| Compound | Space group | Case | Theory | Valence band maximum below the vacuum level [eV] |
|---|---|---|---|---|
| Ga2 Se1 Te1 | Pnma | freestanding sheet, 2 ML | rVV10 | 5.27 |